Calculated properties

## cubic Cu1 Ru7 in Fm-3m
r²SCAN results
density of states within about 0.2 eV of the Fermi level: 1.250 states/eV per atom

## SnGe4Se3Te2 in I4mm, +1% biaxial strain in the (110) plane
r²SCAN results
lattice constant a: 4.168 Å
lattice constant c: 30.40 Å
density: 5.669 g/cm³
mean distance to the nearest neighbour: 2.680 Å
shortest distance from Ge to its first shell of neighbours: 2.538 Å
longest distance from Ge to its first shell of neighbours: 3.428 Å

## rhombohedral C3 Cd2 Zr5 in R-3m
TM results
volume: 17.1 Å³ per atom

## tetragonal In1 Mg1 Pd6 in P4/mmm
HSE results
energy of formation: -0.59 eV per atom

## monoclinic Fe1 Ga1 I6 in Cm, at 1 GPa
r2SCAN+D3(BJ) results
net moment: 0.62 μB per atom

## rhombohedral ordered Hg0.25Cd0.75S in R3m
PET-OMat-S (machine-learned potential) results
energy of formation: -0.52 eV per atom

## monoclinic Mo5 Sc1 in C2/m
HSE results
volume: 16.1 Å³ per atom

## monoclinic Mo1 N5 Zr5 in C2/m
GGA-PBEsol results
density of states within about 0.4 eV of the Fermi level: 0.504 states/eV per atom

## orthorhombic Au1 Rb1 Se1 in Cmcm, +1% biaxial strain in the (001) plane
GGA-PBEsol results
static permittivity: 8.7

## orthorhombic Cs2 Hf1 K2 S4 in C222
PET-MAD-S 1.6 (machine-learned potential) results
remark: without LO-TO splitting
top optical phonon: 373 cm⁻¹

## monoclinic O8 P2 Sn1 Sr1 in C2/m
HSE results
mean electron mass: 0.61 electron masses

## AgSnSb in P3m1
LDA results
density of states within about 0.2 eV of the Fermi level: 0.473 states/eV per atom
mean Fermi velocity: 9.949 10⁵ m/s